DFT results

We ran r2SCAN+D3(BJ)-ATM on monoclinic Sr2SnO2SeS (space group Cm, #8) (remark: doubtful: it includes the strain energy of another functional's geometry) and found that its energy of mixing ΔE_mix (reference states: Sr2SnO2S2 and Sr2SnO2Se2, both in space group C2/m) is 4.094 meV per atom.